GaLa$_2$MgN [P4/mmm, No. 123] | DFT-r2SCAN | NN Mg–N separation: 2.16 Å | NN La–N separation: 2.57 Å | NN La–Ga separation: 3.36 Å
MoTaV [P4/nmm, No. 129] | DFT-r2SCAN | avg. Bader vol. (Ta): 16.4 Å³ | avg. Bader vol. (V): 12.2 Å³ | avg. Bader vol. (Mo): 18.2 Å³
Mg$_5$Zn$_6$ [Cmmm, No. 65] | DFT-r2SCAN | electron occupation of the 3d subshell per zinc atom: 10 | centre of gravity of the occupied Zn 3d states with respect to the Fermi energy: -7.72 eV
Ba$_2$MnTe$_5$U [Cmc2$_1$, No. 36] | r²SCAN+rVV10 | total magnetic moment per atom: 0.78 μ_B/atom
AgAu$_9$Mn$_2$ [P4/mmm, No. 123] | DFT-r2SCAN | total magnetic moment per atom: 0.00 μ_B/atom
C$_{14}$H$_{12}$CdO$_8$S [P2/c, No. 13] | r²SCAN+rVV10 | NN H–O separation: 0.98 Å | NN H–C separation: 1.08 Å | NN C–O separation: 1.26 Å | d$_{NN}$(C–C): 1.38 Å | NN O–S separation: 1.44 Å | NN Cd–O separation: 2.20 Å
BrCl$_2$Li$_3$ [Fdd2, No. 43] | DFT-r2SCAN | E$_{form}$: -1.95 eV per atom
BRh$_6$Zr$_2$ [Fm$\bar{3}$m, No. 225] | DFT-r2SCAN | reflectivity (450 nm): 55 % | reflectivity (550 nm): 49 % | reflectivity (633 nm): 51 % | reflectivity (650 nm): 51 %
Ba$_2$HoInS$_5$ [Cmc2$_1$, No. 36] | r²SCAN+rVV10 shifted to the HSE06 gap | refractive index n$_a$ at 589 nm: 2.46 | real part of the refractive index for E ∥ b at 589 nm: 2.41 | refractive index n in the crystallographic c direction at λ = 589 nm: 2.44
C$_3$Eu$_4$I$_3$LiN$_6$ [P6$_3$/mmc, No. 194] | DFT-r2SCAN | calculated energy gap: 0.47 eV
Fe$_3$O$_8$Te [P2, No. 3] | r²SCAN+U | energy separation between the spin-up and spin-down valence band maxima: 0.24 eV | conduction band edge splitting ΔE$_c$ between spin channels: 1.64 eV
Ca$_2$Ga$_2$Rh [C2/m, No. 12] | DFT-r2SCAN | width of the photon-energy range with hyperbolic dispersion: 0.00 eV | mean imaginary part of the interband dielectric function from 800 to 2500 nm: 34